Calculated properties

Crystal	Symmetry	Theory	Calculated energy band gap [eV]
Ta5W3	P4/mmm, #123	optB88-vdW	0.00